Computed values

At the r²SCAN+rVV10 level, CdPbSe2 (#187) shows a ρ_calc of 5.736 g/cm3, a mean nearest-neighbour distance of 2.694 Å, a lattice parameter a of 4.282 Å, a unit-cell edge length c of 17.41 Å and a mean Pb-site bond distance (CN = 3) of 2.841 Å.
At the CHGNet 0.3.0+D3(BJ) (machine-learned potential) level, ordered Hf0.75Zr0.25S2 (#12) ([001] axis strained uniaxially by +1%) shows an energy difference ΔE with respect to the unstrained lattice of 0.285 meV/atom and a uniaxial normal stress (compression negative) of 0.369 GPa.
At the PBE+rVV10L level, CoPdSi2 (#4) (-4.5% equibiaxial strain in (001), other strain components zero) shows a mean density of states in a window of roughly ±0.2 eV centred on EF of 0.366 states/eV per atom.
At the WC level, Pt2Ni3Cu5 (#12) ([100] axis strained uniaxially by +3%) (remark: doubtful) shows a mean density of states in a window of roughly ±0.2 eV centred on EF of 0.689 states/eV per atom.
At the LDA+U level, ordered Hf0.5Ti0.5O2 (#115) shows a computed lowest direct band-gap energy E_dir of 2.889 eV.
At the LDA (VWN) level, Sc2Ge2S5 (P-3m1) shows a computed lowest direct band-gap energy E_dir of 0.864 eV.
According to DFT (r2SCAN), Mg4ZnCdO6 (#6) (biaxially strained by +1% in the (001) plane) has a distance from magnesium to the furthest atom in its first coordination sphere of 2.179 Å and a lattice strain perpendicular to the (001) planes of -0.536 %.
At the DFT (PBE) level, an ultrathin sheet of stannous oxide (-0.5% equibiaxial in-plane strain) shows a computed band-gap energy of 2.42 eV.